First-principles data

wurtzite zinc(II) oxide, Al at the Zn position paired with a Zn vacancy defect (Al_Zn–Vac_Zn), charge 0, spin 1/2, about C1 symmetry, nucleus: Zn with 4 O at 1.93 to 2.00 Å, 2.0 Å from the atom with the most spin; PBEsol on HSE06 geometries (remark: the isotropic part lacks core polarization); ⁶⁷Zn isotropic hyperfine interaction A_iso -13.3 MHz; ⁶⁷Zn dipolar hyperfine coupling T (A∥ = a_iso + 2T) -1.71 MHz
InGaZnO4 (P2/m), Sn on Ga's site next to interstitial O, Ga and Zn ordered in rows, charge 0, spin 1/2, about C1 symmetry, nucleus: Zn with 5 O at 1.94 to 2.14 Å, 2.14 Å from the atom with the most spin, mean of 2 alike; DD-PBE0 on HSE06 geometries (remark: this charge is never the stable one; the isotropic part lacks core polarization); ⁶⁷Zn isotropic hyperfine interaction A_iso -24.5 MHz; ⁶⁷Zn dipolar hyperfine coupling T (A∥ = a_iso + 2T) 0.81 MHz